Simulation summary

compound; symmetry; system; functional; remark; (0/+1) defect level above the top of the valence band [eV]; (0/+1) defect level below the bottom of the conduction band [eV]; (-1/0) defect level above the top of the valence band [eV]; (-1/0) defect level below the bottom of the conduction band [eV]; (-2/-1) defect level above the top of the valence band [eV]; (-2/-1) defect level below the bottom of the conduction band [eV]
Ti₂Rh₂SbAs; Pm; V(Sb) center, site 1b at 0.37 0.5 0.62; r²SCAN with HSE06 band edges; further charges may be stable; 0.60; 0.89; 0.86; 0.63; 0.93; 0.56